formula	system	theory	remark	result
a-Al2O3 (7.2 OH/nm²)	reaction O-H* + MoO2Cl2 → O-MoO2Cl* + HCl at a full inhibitor layer of hexanethiol (bound by HexSH + OH* → C6H13S* + H2O; 4.5 per nm²), simulation cell cross-section 1.11 nm²	optB88-vdW//r2SCAN+rVV10	not checked against measurements; one patch of a glass that a learned potential made; the slab has a lower form	transition-state energy (relative to the separated reactants) 0.93 eV; activation barrier (from the adsorbed state) 1.44 eV; reaction energy (from the separated reactants to the adsorbed products) 0.47 eV; reaction energy (from the separated reactants to the separated products) 0.33 eV
gaseous MoO2F2	-	ωB97X-D3(BJ)	-	dipole moment 0.82 D
β-Si3N4(0001) surface with 6.0 NH2 and 6.0 NH groups per nm²	adsorbed product of the step Hf-N-H* + SiH2I2 → Hf-N-SiH2I* + HI (earlier: HfCl4 binds at N-H and loses Cl as HCl, then NH3 replaces the grafted group's Cl with NH2, releasing HCl (three times)), areal coverage of 0.67 per square nanometer	r2SCAN on r2SCAN+rVV10 geometries	the product may have lower forms	shift of the vacuum level by the adsorbate (relative to the adsorbate-free surface) 0.87 eV
gas-phase reaction GaMe2(NH2) → GaMe(NH2) + Me	-	a collision-limit estimate on ωB97M-V//PBE0-D3(BJ)	not checked against measurements	log10 of an upper bound on the high-pressure rate constant in s⁻¹ (200 °C) -17.1; log10 of an upper bound on the high-pressure rate constant in s⁻¹ (300 °C) -10.9; log10 of an upper bound on the high-pressure rate constant in s⁻¹ (400 °C) -6.6